Computed values

At the HSE06+D3(BJ) level, Ca2HgBr6 in C2/m shows a theoretical largest gap near E_F of 3.046 eV and a theoretical energy gap between occupied and unoccupied states of 3.046 eV.
According to SCAN, MgIn2GeO6 in R3 has a theoretical largest gap near E_F of 2.670 eV and a theoretical energy gap between occupied and unoccupied states of 2.670 eV.
According to r2SCAN+rVV10, mercury substituting for aluminum (next to 1 In and 3 Se) in InGa2AlSe4 in P3m1 (1-in-6 replacement) has a theoretical largest gap near E_F of 0.948 eV and a theoretical energy gap between occupied and unoccupied states of 0.000 eV.
Experimentally, undoped LaGaO3 (orthorhombic perovskite, Pnma) has a band gap of 4.4 eV. According to DFT (PBEsol), cadmium substituting for gallium in rhombohedral lanthanum gallate in R-3c (1-in-6 replacement) has a theoretical largest gap near E_F of 3.269 eV and a theoretical energy gap between occupied and unoccupied states of 0.000 eV.
According to hybrid DFT (HSE06), O substituting for Cl (2-fold site) in MgTl2Cl4 in C2/m (8.33% O) has a theoretical largest gap near E_F of 2.356 eV, a theoretical energy gap between occupied and unoccupied states of 1.347 eV, a net spin magnetisation per cell of 1 μ_B and a maximum atom-resolved spin moment of 0.273 μ_B.
At the hybrid DFT (HSE06) level, silver substituting for cadmium in Cd2GeAs4 in Pnma (1-in-8 replacement) shows a theoretical largest gap near E_F of 0.425 eV and a theoretical energy gap between occupied and unoccupied states of 0.000 eV.
Experimentally, Cu2SiS3 (phase not stated) has a band gap of 2.56 eV. At the DFT-LDA level, Cu2SiS3 in Cm shows a theoretical largest gap near E_F of 1.280 eV and a theoretical energy gap between occupied and unoccupied states of 1.280 eV.
At the DFT (r2SCAN) level, potassium substituting for rubidium in RbGaCr2O8 in C2/m (1-in-4 replacement) shows a theoretical largest gap near E_F of 2.658 eV and a theoretical energy gap between occupied and unoccupied states of 2.658 eV.
At the DFT (r2SCAN) level, antimony substituting for bismuth in La3Cu3Bi4 in I-43d (1-in-16 replacement) shows a theoretical largest gap near E_F of 0.443 eV and a theoretical energy gap between occupied and unoccupied states of 0.443 eV.
According to PBE0, a neutral missing zinc atom in alpha-potassium tetrabromozincate (cell size N_atoms = 28) (remark: doubtful) has a theoretical largest gap near E_F of 2.986 eV.
According to DFT (r2SCAN), NaICl2 in R-3m has a theoretical largest gap near E_F of 1.565 eV and a theoretical energy gap between occupied and unoccupied states of 1.565 eV.
At the hybrid DFT (HSE06) level, neutral argon in an interstitial position in BaH2O7Br2 in C2/c (cell size N_atoms = 24) shows a theoretical largest gap near E_F of 6.038 eV and a theoretical energy gap between occupied and unoccupied states of 6.038 eV.